DFT results

Ba2Zr3O8 (space group C2/m), neutral Ba vacancy, 26-atom cell / MS-B86bl / total spin moment per cell 2.001 μ_B / largest single-site spin moment (m_max) 0.654 μ_B